When ordered Mg<sub>0.5</sub>Cd<sub>0.5</sub>Se (I-42d) is calculated with DFT (r2SCAN), the heat of formation is -1.11 eV/atom.
When VCoSi (P63/mmc) is calculated with DFT-PBEsol, the average DOS within approximately ±0.4 eV of the Fermi level is 1.021 states/eV per atom.
We ran hybrid DFT (HSE06) on anti-CdI2-type Ta<sub>2</sub>C and found that its average DOS within approximately ±0.4 eV of the Fermi level is 0.202 states/eV per atom, its G<sub>Hill</sub> is 154.9 GPa, its modulus of elasticity (Hill average) is 392.5 GPa, its elastic stiffness constant C<sub>11</sub> is 508.6 GPa, its elastic stiffness constant C<sub>12</sub> is 185.9 GPa and its elastic stiffness constant C<sub>13</sub> is 147.7 GPa.
We ran DFT-PBEsol on Nb<sub>2</sub>Mo<sub>4</sub>Co<sub>3</sub>Ru<sub>3</sub> (Pmm2) (2/2 SL) and found that its average distance between Co and its 12 nearest neighbours is 2.680 Å.